First-principles data

formula  space group  case  theory  remark  result
Li$_2$InPb  Fm-3m, #225  -  SevenNet-l3i5 (machine-learned potential)  -  lowest ω$_{opt}$(Γ) (< 0 if imaginary) 60.55 cm^-1
ordered Sr$_{0.5}$Ca$_{0.5}$Al$_2$Si$_2$  P2/m, #10  -2% biaxial strain in the (001) plane  GGA-PBE  -  elastic strain energy 8.666 meV atom⁻¹; average of the two in-plane principal stresses (tension taken as positive) -3.293 GPa
Pb$_3$CdSSe$_3$  R3m, #160  +2% biaxial strain in the (0001) plane  GGA-PBE  -  cell volume per atom 28.5 Å³ per atom
ordered InTe$_{0.5}$Se$_{0.5}$  R3m, #160  -  r2SCAN+rVV10  -  m$_e$* 0.07 mₑ
MoVS$_2$Se$_2$  P3m1, #156  -  LDA  doubtful: it includes the strain energy of another functional's geometry  enthalpy of formation -0.90 eV/atom
LaYAl$_2$O$_6$  R32, #155  -  LAK  -  calculated E$_{gap}$ 5.17 eV
half-Heusler IrMnSb  F-43m  -  PBEsol+SOC  -  density of states within about 0.2 eV of the Fermi energy 0.423 states/eV per atom; mean magnitude of the group velocity on the Fermi surface 4.368 10⁵ m/s; maximum atom-resolved spin moment 3.183 Bohr magnetons
Ba$_2$YCu$_3$O$_8$  P4/mmm, #123  -  r²SCAN  -  cell volume per atom 12.3 Å³ per atom
Ga2In3BN6  Cm  -  GGA-PBE  -  calculated E$_{gap}$ 0.39 eV
ZrTiO4  I-4m2  -1.5% uniaxial strain along [001]  GGA-PBE  -  lowest ω$_{opt}$(Γ) (< 0 if imaginary) -179.9 cm^-1
CdZnSe2  P-4m2  -  r2SCAN+D3(BJ)-ATM  -  G$_H$ 20.82 GPa; aggregate Young's modulus Y (VRH) 55.97 GPa; C$_{11}$ 93.47 GPa; C$_{12}$ 32.55 GPa; C$_{13}$ 51.86 GPa
Sr$_3$Ru$_2$SnO$_9$  P4/mmm, #123  +2% biaxial strain in the (110) plane  LDA  -  density of states within about 0.4 eV of the Fermi energy 0.423 states/eV per atom; spin polarisation in the vicinity of the Fermi level -5.52 %; maximum atom-resolved spin moment 1.286 Bohr magnetons